DFT results

At the DFT-HSE06 level, the (010) surface of O5 Sr2 Zn3 (Immm) (4.2 Å film) shows an avg. NN distance r_NN of 2.068 Å, a slab thickness between the outermost nuclei of 2.710 Å and a minimum interatomic distance of 1.885 Å.

According to DFT-HSE06, Sb4P3Se (Pm) (remark: doubtful: it relaxed to a cell whose proportions differ from the given one's by over 8%) has an atomic volume of 24.4 A^3/atom.